{"formula": "non-crystalline In–Ga–Zn oxide with [In]:[Ga]:[Zn] = 2:1:3", "case": "Zn atom (neighbours O at 1.96, 1.97 and 1.98 Å; H at 1.64 Å; nearest metal Zn at 2.73 Å; 1.64 Å from the defect) at an O vacancy holding two H (charge 0; as two H on metals; the missing O was bonded to 1 Ga and 3 Zn; nearest metals Zn at 1.9 Å, Zn at 2.0 Å, Zn at 2.5 Å, Ga at 3.2 Å and Zn at 3.3 Å)", "xc": "r²SCAN", "remark": "such values missed their lab check; a learned potential made the glass", "⁶⁷Zn NMR quadrupolar coupling parameter C_Q [MHz]": -10.3, "electric-field-gradient (EFG) asymmetry η": 0.68}
{"formula": "CuAl2", "sg": "I4/mcm", "case": "interstitial F next to a vacancy of Cu, in a hole beside the vacant site", "xc": "LAK + defect scattering theory", "remark": "not checked against measurements; another form has nearly the same energy", "orientationally averaged specific residual resistivity (dilute limit) [μΩ cm per at.%]": 7.87}
{"formula": "cleavage of the Ge–Ge bond in Ge(OH)2F-GeH3 (Ge cluster model) by F⁻ in aqueous solution", "case": "3 further explicit waters, etchant at 1 mol/L, associative path", "xc": "r2SCAN-D4/SMD//B3LYP-D4", "remark": "this method missed its lab check; B3LYP-D4 and ωB97M-V disagree, so the saddle may be misplaced; a lower path may exist; ωB97M-V's barriers for Ge and SiGe are far above those from measured etch rates", "Gibbs free energy barrier at 25 °C (largest rise from the reactants or any preceding minimum) [kJ/mol]": 129.0, "decadic logarithm of the Eyring–Polanyi rate per bond in s⁻¹ at 25 °C with etchant at 1 mol dm⁻³": -9.8}
{"formula": "hydroxylated m-HfO2(-111) surface (OH coverage: 2.3 nm⁻² terminal, 2.3 nm⁻² bridging)", "case": "band of the bend of OH bonded to two Hf (mixed with the antisymmetric Hf-O stretch of O bonded to three Hf; the 3rd highest in wavenumber of 4 such; one mode per cell) at the reacting site after the step O-HfCl3* + H2O → O-HfCl2(OH)* + HCl (earlier: HfCl4 binds at O-H and loses Cl as HCl), 1.3 nm² cell", "xc": "GGA-PBEsol", "remark": "such values missed their lab check in r2SCAN+rVV10; the product may have lower forms", "harm. freq. [cm-1]": 657}